First-principles data

[ωB97X-D3(BJ)] gaseous Rh(EtCp)(SiH3)2 (remark: a species has a lower, rearranged form): μ = 4.29 D
[rev-vdW-DF2] Ni/Si-terminated NiSi(010) with H in a subsurface interstitial position, axes b < a < c, 1.7 H atoms/nm², most stable site up to 2.15 Å deep: H vibrational frequency (lowest of three modes, frozen lattice) = 779 1/cm, H vibrational frequency (second highest of three modes, frozen lattice) = 1170 1/cm, frozen-host frequency of the hardest of the three vibrational modes of the hydrogen atom = 1488 1/cm
[r2SCAN+rVV10//rev-vdW-DF2] reaction Ru(Me-amd)(CO)2* → Ru(CO)2* + Me-amd* on Al-terminated RuAl(100), Me-amd: N,N'-dimethylacetamidinate (remark: the same calculation in rev-vdW-DF2 missed its lab check; no saddle, as the path falls straight to the products): Ea along the proposed path (from the adsorbed reactant) = 0.28 eV
[r2SCAN+rVV10 on rescaled rev-vdW-DF2 geometries] δ-Ni2Si(100) slab in which one Ni atom 4.4 Å below the Ni-terminated surface is replaced by Ag, lattice parameters b < a < c (remark: the same calculation in rev-vdW-DF2 missed its lab check on pure metals; the clean slab may be magnetic): formation energy of substitutional Ag on the Ni site, referenced to solid Ag and ferromagnetic solid Ni = 1.85 eV
[HSE06 on r2SCAN geometries] amorphous In-Ga-Zn oxide (In:Ga:Zn = 1:3:6), O atom (bonded to 3 Zn; 2.93 Å from the defect) at an O vacancy (charge 0; the missing O was bonded to 4 Zn; nearest metals Zn at 1.6 Å, Zn at 1.7 Å, Zn at 1.8 Å, Zn at 1.9 Å and Zn at 2.7 Å) (remark: such values missed their lab check; a learned potential made the glass; the sign means little, as η is near 1): C_Q(¹⁷O) = 4.35 MHz
[PBEsol with a finer k-mesh on r2SCAN+rVV10 geometries] hexagonal wurtzite AlN(0001) slab between the O-terminated (101) surfaces of two RuO2 electrodes shorted together, thickness: 8 cation planes, electrodes: RuO2 (rutile) strained to the film, domain state: single (remark: the same calculation in HSE06 missed its lab check; an electrode reconstructed; an interface reacted): EC − EF at the interface that the polarisation points away from = 3.51 eV, n-type Schottky barrier with polarisation pointing towards the interface = 2.28 eV, depth of the valence-band maximum below the electrode Fermi level (P away from the interface) = 0.68 eV, depth of the valence-band maximum below the electrode Fermi level (P toward the interface) = 1.90 eV
[r2SCAN+rVV10] non-crystalline silicon oxycarbide containing 9 atom % C but no H (simulation cell Si42C10O64), one H2O molecule, bottleneck in one glass cell, saddle-point geometry, ring composition 7 Si + 2 C + 5 O, center-to-nearest-atom distance 1.54 Å in the unperturbed host, shortest contact r(H···O) = 1.69 Å (remark: the glass is a bond-switching model; for the intact gas, which may also react with the glass): net charge of the molecule from Bader analysis = -0.01 e, maximum intramolecular bond distance = 0.977 angstrom, max. atomic displ. (host atoms) = 0.95 angstrom, strain energy of the glass network = 1.21 eV
[ωB97M-V/SMD//B3LYP-D4 with no outer waters] [Co(C2H3N3)(H2O)5]²⁺(aq), octahedral, quartet, ligand bound by 1 ring N, protonated at ring N; ligand, in any protonation state: 1,2,3-triazole: WBI(Co–N_ring) = 0.21, smallest Co–O(water) Wiberg bond index (WBI) = 0.15, max Wiberg BO for Co–aqua bonds = 0.16
[rev-vdW-DF2] α-cristobalite SiO2(101) with a single-silanol density of 4.9 nm⁻², band of the C-C stretch of CH bonded to two C and Ru (mixed with the skeletal bend at Ru bonded to five C and two O; the lower in wavenumber of 2 such; one mode per cell) at the reacting site after the step O-H* + RuCp2 → O-Ru(C5H5)* + CpH, 1.6 nm² per periodic cell (remark: such values missed their lab check in r2SCAN+rVV10; the product may have lower forms): harmonic vibrational frequency = 1095 1/cm
[HSE06 on r2SCAN geometries] InGaZnO4 with an amorphous structure, nearest metal to an H on metal at interstitial H (charge -1) (remark: such values missed their lab check, which had only other elements; a learned potential made the glass; some sites include a lasting rearrangement of the glass; most sites probably have a lower form): ¹¹⁵In NMR quadrupolar coupling magnitude abs(C_Q), averaged over 16 In sites = 233 MHz, lowest absolute value of C_Q(¹¹⁵In) across 16 sites occupied by indium = 118 MHz, magnitude of the ¹¹⁵In NQCC C_Q, highest of 16 In-occupied sites = 441 MHz, spread (1 s.d.) in the absolute value of the nuclear quadrupole coupling constant C_Q of ¹¹⁵In among 16 sites where the atom is indium = 91 MHz, size of the quadrupole coupling C_Q of ¹¹⁵In (mean over the 8 sites where it's bonded to 4 O and 1 H) = 257 MHz, size of the quadrupole coupling C_Q of ¹¹⁵In (mean over the 8 sites where it's bonded to 5 O and 1 H) = 209 MHz
[LDA on r2SCAN+rVV10 geometries] m-Hf0.5Zr0.5O2 (-111) slab in vacuum (P21/c, 6 cation layers), Hf and Zr in alternate planes, bare, doped with 1 La for Hf and 1 interstitial H per 44 Å² cell, dopants in the second cation layer (remark: not checked against measurements): ΔE_sol (host + hexagonal La2O3 + H2O → doped host + monoclinic HfO2) = 0.471 eV per La, change in vacuum-level discontinuity on dopant incorporation (surface near the dopants minus remote surface) = 0.54 eV
[a collision-limit estimate on ωB97M-V//PBE0-D3(BJ)] gas-phase reaction Si(CH2tBu)Cl3 → SiCl3 + CH2tBu (remark: not checked against measurements): log10(k∞,max/s⁻¹) at 200 °C = -22.1, log10(k∞,max/s⁻¹) at 300 °C = -14.7, log10(k∞,max/s⁻¹) at 400 °C = -9.5
[rev-vdW-DF2//r2SCAN+rVV10] (10-10) face of GaN with no preadsorbed species, etch step *NH2 + *NH → *N + NH3(g) (NH3 forming from NH2 and a neighbouring NH; once the site has reacted with 3 HF), A_cell = 0.99 nm² (remark: not checked against measurements; may include halogens' moves to other cations; other bonds change too; the initial surface may have a lower form): reaction energy (to the separated products, at the best site found) = 2.39 eV
[ωB97X-D3(BJ)] gaseous AsH2(CF3)⁻, doublet, anion of: (trifluoromethyl)arsine (remark: the ion is at best metastable): distance between the central As atom and a coordinating H atom = 1.521 angstrom, r(As-C) = 2.621 angstrom, angle between the As–C and As–H bonds = 82 degrees, θ(H–As–H) = 93 degrees
[rev-vdW-DF2] RhCl(CO)2* + AlI2* → Rh(CO)2* + AlClI2* on RhAl(110) (Al/Rh termination) (remark: close to its periodic image, so may depend on the cell's size): Rh-Cl bond length in the transition state (breaking bond) = 2.73 angstrom, Cl···Al distance in the TS geometry (bond making) = 3.62 angstrom, imaginary frequency of the transition state (magnitude, rigid slab) = 77 1/cm, Bader charge on the adsorbate in the transition state (net) = -0.61 e, E_ZPE(TS) − E_ZPE(IS) = -0.01 eV
[r2SCAN+rVV10] Cu native-oxide surrogate, Cu2O(100) with 5.6 bridging OH per square nanometer, H2 adsorbed on a full inhibitor layer of bis(dimethylamino)dimethylsilane (bound by SiMe2(NMe2)2 + H* → SiC4H12N* + C2H7N; 1.4 per nm²), in-plane cell area 1.43 nm²: dipole moment change per cell upon adsorption (positive end outward = positive) = -0.03 e Å, vibrational zero-point term in the adsorption energy = 0.07 eV, harmonic adsorption entropy at 250 °C and 1 bar = -81 J/(mol K)
[HISS] SiO2 on (001)-oriented Si, Si dangling bond (backed by three Si, a model of the Pb1 centre) with added CH3 near the interface, at a depth of 0.7 Å in the Si from interface 2 (remark: one site in one model; the site was built around H, so may be tight; a lower structure may be missing; not checked against measurements): passivation reaction energy (negative if exothermic) exchanging atoms with graphite and H2 molecules (Fermi level at mid-gap of Si) = -1.90 eV, ΔE_rxn for passivation (CH4 in, 1/2 H2 out, EF at Si midgap, neg. = exothermic) = -0.45 eV
[binary-encounter-Bethe (BEB) theory on Hartree-Fock orbitals with an ωB97M-V threshold] gaseous InCl(PH3), name: chloro(phosphine)indium (remark: not checked against measurements): peak total electron-impact ionisation cross-section = 12.5 Å², electron energy E_max at peak ionization cross section = 64 eV
[r2SCAN+SOC] MgIr2 (P63/mmc), r2SCAN structure: Fermi velocity averaged over the Fermi surface = 3.83 ×10⁵ m/s
[r2SCAN+rVV10] OH-terminated a-WO3 (4.1 OH/nm²) as a model for tungsten native oxide, reaction O-H* + MoCp2H2 → O-MoH2(C5H5)* + CpH (MoCp2H2 = bis(cyclopentadienyl)dihydridomolybdenum), in-plane cell area 1.46 nm² (remark: one patch of a glass that a learned potential made): newly formed Mo-O bond length in the product = 1.87 angstrom
[ωB97X-D3(BJ)] gaseous Si(CH2tBu)(OMe)3⁺, doublet, cation of: trimethoxy(neopentyl)silane: distance between the central Si atom and a coordinating C atom = 2.119 angstrom, distance between the central Si atom and a coordinating O atom = 1.596 angstrom, C-Si-O bond angle (min.) = 98 degrees, maximum bond angle θ(C-Si-O) = 106 degrees, smallest oxygen–silicon–oxygen angle = 115 degrees, widest O–Si–O angle = 116 degrees
[r2SCAN + Boltzmann transport] hexagonal CaZn5 (P6/mmm) (remark: this method missed its lab check): phonon-limited electrical resistivity along a at 295 K = 14.2 micro-ohm cm, phonon-limited electrical resistivity along c at 295 K = 9.25 micro-ohm cm, average electrical resistivity over crystal directions at 295 K, phonon scattering only = 12.0 micro-ohm cm
[r2SCAN meta-GGA] an N dangling bond (backed by two Si) near the interface of Si3N4 on Si(001), 1.6 Å into the amorphous Si3N4 from interface 2, total charge 0, reaction: N-H → bare N + H in a nearby bond (remark: one path at one site in one model; not checked against measurements): ETS − EIS = 2.99 eV, ETS − EFS = 0.94 eV, reaction energy = 2.06 eV
[GGA-PBEsol] tetragonal P42/nmc Hf0.5Zr0.5O2 with Sc and Ta substituting 6.25% and 6.25% of the cations, respectively, fully relaxed, single Hf14Zr14Sc2Ta2O64 SQS (remark: the same calculation in r2SCAN+rVV10 missed its lab check): direction-averaged clamped-strain static permittivity = 64.2, ε_min^S (static, smallest principal value) = 19.6, intermediate principal static κ at fixed strain = 82.4, greatest principal value of the static relative permittivity tensor at zero strain change = 90.5
[DD-PBE0 on HSE06 geometries] monoclinic HfO2 (P21/c), Cu_Hf center, charge -2, spin 1/2, about C1 symmetry, nucleus: Cu with 4 O at 1.91 to 2.11 Å, part of the defect and with the most spin: integrated spin magnetization in the atom's Voronoi volume = 0.734 electrons
[r2SCAN ΔSCF on r2SCAN+rVV10 geometries] bare Si(100), with buckled dimers (p(2×2)), C atom (bonded to 3 H and Si; one of 3 alike) of intact adsorbed SiMe3F, coverage 0.85 per nm² (remark: its lab check passed, but had no case like this; at best metastable, as a reacted form is lower): BE(C 1s) relative to E_vac of the surface prior to adsorption (single-line experimental calibration) = 289.92 eV
[HSE06 hybrid DFT] β-N4Si3, N_Si center, charge +2, spin 1/2, about Cs symmetry, nucleus: N with 3 Si at 1.72 to 1.73 Å, 2.8 Å from the atom with the most spin, mean of 2 alike: local p-channel spin population (PAW-sphere projection) = 0.012 electrons
[RPBE] fluorite-type CoSi2 (Fm-3m), B migration by the vacancy mechanism, path: the lowest for long-range travel, on Si's site, paired with a vacancy of Si (remark: a rival form or path lies close; not checked against measurements): lowest eigenvalue of the saddle-point elastic dipole tensor relative to the orientation-averaged ground state (positive for lattice expansion) = -4.0 eV, intermediate principal value of the saddle-point elastic dipole tensor relative to the orientation-averaged ground state (positive = expansive) = -0.9 eV, largest eigenvalue of ΔPij = Pij(saddle) − ⟨Pij(ground state)⟩ averaged over orientations (positive for lattice expansion) = 13.4 eV
[one-shot HSE06 on r2SCAN+rVV10 orbitals and geometries] m-ZrO2 (100) slab in vacuum (P21/c, 6 cation layers), pristine surface (remark: not checked against measurements; the k-mesh can miss a band edge): EA (bulk band edge, mean of both faces) = 3.20 eV
[B3LYP-D4/C-PCM] Si-O bond-breaking step in wet etching of low-k SiCOH (modeled by the Si(OSiH3)(CH3)2-OSiH3 cluster) by HF in water, 3 additional explicit water molecules, 1 M etchant, associative mechanism (remark: this method missed its lab check): Gibbs free energy increase at 25 °C between the two points that define the ωB97M-V barrier = 100.9 kJ mol⁻¹
[DLPNO-CCSD(T)/CBS//B3LYP-D4 plus ωB97M-V/SMD solvation] acidic Si–C hydrolysis (cluster: Si(OSiH3)3-CH3, model for: low-k SiCOH, etchant: aq. H3O⁺), direct mechanism with no adduct intermediate, 3 additional explicit waters, etchant concentration 1 mol/L (remark: this method missed its lab check; the change with temperature is unreliable; probably too high, as the hydronium must stay beside the bond): decadic logarithm of the Eyring–Polanyi rate per bond in s⁻¹ at 80 °C with etchant at 1 mol dm⁻³ = -19.8, decadic logarithm of the Eyring–Polanyi rate per bond in s⁻¹ at 160 °C with etchant at 1 mol dm⁻³ = -15.5
[r2SCAN meta-GGA] diffusion of the Si self-interstitial along the coincidence interface of tetragonal WSi2(110) with N-terminated TiN(111), 4:9 coincidence cell, rotation angle 0.2°, TiN strained by 1.2% and 0.4% (remark: this method missed its lab check; an idealized interface): migration energy barrier in the [-111] direction = 1.24 eV, migration energy in the plane, orthogonal to [-111] = 1.24 eV, migration barrier along the easiest direction, referenced to bulk = 0.80 eV, migration barrier in the easiest direction minus the bulk's, plus the segregation energy = -5.74 eV